{"compound": "surface reaction HCHO_ads → CH₂_ads + O_ads on Ru(0001) with 2.9 × 10¹⁴ cm⁻² of preadsorbed CH₂CHCH₂", "system": "lateral cell area: 1.02 nm²", "method": "harmonic transition-state theory on rev-vdW-DF2", "remark": "this method missed its lab check on clean surfaces' barriers; any barrier to entering the layer is left out", "log10 of the reaction probability per collision from the gas (300 °C, if the layer doesn't block it)": -0.1}
{"compound": "dissociation of adsorbed CH₃OH to adsorbed CH₂OH and H on Mo(110) with 2.3 preadsorbed acetylacetonate ligands per nm²", "system": "1.75 nm² cell, acac: acetylacetonate", "method": "harmonic transition-state theory on RPBE//rev-vdW-DF2", "remark": "the layer has a lower arrangement that the search missed; the barrier may be too high, as the path starts above the reactants' lowest state; any barrier to entering the layer is left out", "log10 of the reaction probability per collision from the gas (300 °C, if the layer doesn't block it)": -14.7}
{"compound": "(CH₃)₃CNH₂(ads) → CH₃C(CH₂)(CH₃)NH₂(ads) + H(ads) on Rh(111) with 1.3 nm⁻² of preadsorbed hexafluoroacetylacetonate", "system": "1.57 nm² cell, hfac: hexafluoroacetylacetonate", "method": "harmonic transition-state theory on RPBE//rev-vdW-DF2", "remark": "any barrier to entering the layer is left out; may be too fast, as any rise to the separated fragments isn't counted", "log10 of the reaction probability per collision from the gas (300 °C, if the layer doesn't block it)": -8.1}
{"compound": "reaction Ir(EtCp)(chd)* → Ir(cyclo[CH2CHCHCHCHCH])(EtCp)* + H* on Ir(111) precovered with 5.0 O per nm²", "system": "1.61 nm² cell, chd: 1,3-cyclohexadiene", "method": "harmonic transition-state theory on RPBE//rev-vdW-DF2", "remark": "any barrier to entering the layer is left out; may be too fast, as any rise to the separated fragments isn't counted", "log10 of the reaction probability per collision from the gas (300 °C, if the layer doesn't block it)": -10.3}